First-principles data

We ran PBEsol on Si: silicon with 1 As added and 3 Si removed, in charge state −1, structure 8591b3 and found that its relative energy (starting structure = 0) is -0.80 eV.